## CoLiNaS₂ in P3m1, trigonal, transition: Néel
r2SCAN linear response results
Curie-Weiss temperature by linear response: -300 K